Within HSE06 hybrid DFT, La on Hf's site next to interstitial H in HfO2 (Pca21) (charge +1, spin 1/2, about C1 symmetry, nucleus: La with 8 O at 2.25 to 2.91 Å and 1 H at 2.87 Å, part of the defect, 2.3 Å from the atom with the most spin) (remark: a lower, rearranged state exists; the electron may be partly the host's own) is found to have a net spin on the atom (in its Voronoi cell) of 0.033 electrons, a net s spin on the atom (in its PAW sphere) of 0.004 electrons, a net p spin on the atom (in its PAW sphere) of 0.020 electrons, a net d spin on the atom (in its PAW sphere) of 0.007 electrons and a net f spin on the atom (in its PAW sphere) of 0.005 electrons.
Within HSE06 hybrid DFT, a Sc–vacancy defect pair (Sc_Si–V_C) in 4H-silicon carbide (P6_3mc) (4H polytype, charge -2, spin 1/2, on the hexagonal site of C and the quasi-cubic site of Si, about Cs symmetry, nucleus: Si with 3 C at 1.91 to 1.92 Å, 2.67 Å from the atom with the most spin) is found to have a net spin on the atom (in its Voronoi cell) of 0.021 electrons, a net s spin on the atom (in its PAW sphere) of -0.003 electrons, a net p spin on the atom (in its PAW sphere) of -0.005 electrons and a net d spin on the atom (in its PAW sphere) of 0.005 electrons.